formula	symmetry	system	method	strain energy Es [meV per atom]	mean in-plane stress (negative in compression) [GPa]
SnGeSeTe	#38	-2.25% equibiaxial strain in (001)	PBE	12.13	-3.156